Computed values

[GGA-PBEsol] Na6ZnSn2 in C2/m, +2.4% biaxial strain parallel to (010): distance from zinc to the furthest atom in its first coordination sphere = 2.582 Å, strain component in the direction normal to (010) = -0.846 %
[MACE-MPA-0 (machine-learned potential)] Ba2TiRuO6 in C2/m: bulk modulus K = 138 GPa
[GGA-PBE] ZnPbPSb in Pmm2: density = 6.074 g/cm^3, average nearest-neighbour interatomic distance = 2.560 Å, unit cell dimension a = 4.331 Å, length of lattice vector b = 4.372 Å, lattice constant c = 6.141 Å, average nearest-neighbor distance at the 4-coordinate Pb site = 2.800 Å
[LDA] CdZn5O6 in Cm, +2.4% biaxial strain parallel to (100): V/N = 12.4 Å3/atom
[GGA-PBEsol] ordered Ga0.75Al0.25Sb0.5As0.5 in Cm: density = 5.100 g/cm^3, average nearest-neighbour interatomic distance = 2.504 Å, unit cell dimension a = 13.84 Å, length of lattice vector b = 4.169 Å, lattice constant c = 7.214 Å, β (conventional cell) = 100.0 degrees
[GGA-PBE] Al2SeS in Pmn21: V/N = 25.5 Å3/atom
[r²SCAN] Lu2Si2O7 in Fd-3m, uniaxial strain ∥ [110]: +0.5%: density = 7.937 g/cm^3, average nearest-neighbour interatomic distance = 1.882 Å, shortest center-to-vertex distance in the Si coordination polyhedron = 1.811 Å, distance from silicon to the furthest atom in its first coordination sphere = 1.823 Å, average strain perpendicular to the loading direction = -0.124 %; vs experiment: unstrained Lu2Si2O7 (thortveitite type, monoclinic, C2/m): density 6.23 g/cm³
[GGA-PBEsol] Hf4CoIr3Sb4 in P-43m: hole conductivity effective mass (directional harmonic mean) = 0.352 m₀, polycrystalline shear modulus in the Voigt-Reuss-Hill approximation = 78.95 GPa, Hill-averaged Young's modulus = 204.5 GPa, C11 = 268.8 GPa, C12 = 115.4 GPa
[rVV10] ordered W0.5Mo0.5O3, atomically thin sheet, biaxially strained in plane by +2% (remark: doubtful): IP = 9.00 eV
[mBJ] 24R-SiC, +2% biaxial strain parallel to (0001): hole conductivity effective mass (directional harmonic mean) = 0.525 m₀; vs experiment: unstrained SiC (6H, P63mc): hole mass 1 m_e
[GGA-PBEsol] KBiHf2O6 in Amm2: V/N = 14.1 Å3/atom
[r²SCAN] TaTiIr2 in P4/mmm: density of states N(E) averaged over approximately E_F ± 0.2 eV = 0.542 states/eV per atom
[HSE] In2AlP3 in P3m1: theoretical direct band gap = 1.891 eV
[SevenNet-0 (machine-learned potential)] MoSiC2 in P-4m2: C44 = 25.96 GPa
[PET-MAD-S 1.6 (machine-learned potential)] ordered In0.5Ga0.5TeH in Pmm2: V/N = 19.6 Å3/atom
[HSE06@PBE] Rb3Cl2Br in P-6m2, uniaxial strain ∥ [0001]: +1.2%: theoretical E_gap = 5.30 eV